Simulation summary

α-cristobalite SiO$_2$(101) surface with 4.9 single silanol groups per nm², band of the Si-O stretch of OH bonded to Si (one mode per cell) at the reacting site after the step Hf-O-H* + Ti(OMe)4 → Hf-O-Ti(OMe)3* + MeOH (earlier: HfCl4 binds at O-H and loses Cl as HCl, then H2O replaces the grafted group's Cl with OH, releasing HCl (three times)), 1.6 nm² cell by r²SCAN+rVV10 (remark: not checked against measurements; the product may have lower forms) -> integrated IR absorption intensity per cell, polarised along the surface normal 54 km/mol